| formula | case | theory | remark | excess normal force per unit width per face along the 5.06 Å cell edge (positive in tension) [N/m] | surface excess stress per side of the slab, at right angles to the 5.06 Å cell axis (negative if compressive) [N/m] | excess shear stress per face along the 5.06 Å cell edge (absolute value) [N/m] |
|---|---|---|---|---|---|---|
| free-standing (001) slab of polar orthorhombic (Pca21) ZrO₂ with 8 cation layers | c is the polar axis, 2 O per 27 Å² exchanged for F on each surface (2 F per O), faces assigned from the as-cleaved polarization | r2SCAN+rVV10 | not checked against measurements; the film left that phase as it relaxed, and what it became depends on the search | -7.26 | -7.80 | 0.03 |
| free-standing (112) slab of tetragonal (P42/nmc) Hf₀.₅Zr₀.₅O₂ with 8 cation layers | indices based on a 3.6 × 3.6 × 5.2 Å unit cell, layered Hf/Zr ordering, 5 adsorbed H₂O per face, 37 Å² surface cell | r2SCAN+rVV10 | not checked against measurements; the film left that phase as it relaxed, and what it became depends on the search | -1.17 | -2.48 | 0.02 |